DFT results

[r²SCAN+rVV10] W(110), with half a layer of O in threefold hollows (2×1), surface W atom (bonded to 2 H, O and 10 W; 1.2 Å below the adsorbate-free surface's top heavy atom) beside the adsorbed product of the step H2 → H* + H* (H2 dissociates at a bond to H), coverage 0.88 per nm² (remark: the product may have lower forms): shortest bond length W-H = 1.85 Å, longest bond length W-H = 2.07 Å, bond length W-O = 2.08 Å, shortest bond length W-W = 2.67 Å, longest bond length W-W = 3.23 Å